Calculated properties

Within DFT-r2SCAN, PbHg2MgTe3S in P1 (remark: doubtful: the cell and its end members may not have kept one structure) is found to have an energy of mixing from PbHg2MgTe4 and PbHg2MgS4 in the I-4 structure of -7.179 meV/atom.